Simulation summary

compound & space group & system & method & WF [eV] \\
\hline
CoMo$_{2}$Ti$_{3}$(101) & P4/mmm & 11.6 Å thin film & r2SCAN & 3.62 \\
InAg$_{2}$Au(100) & I$\bar{4}$m2 & 6.3 Å thin film & PBEsol & 4.40 \\
Bi$_{2}$Y$_{3}$S(10$\bar{1}$0) & P$\bar{3}$m1 & 14.6 Å thin film & HSE06 & 3.34 \\
Al$_{2}$Cu$_{3}$Pt$_{2}$(11$\bar{2}$0) & R3m & 5.5 Å thin film & HSE06 & 4.43 \\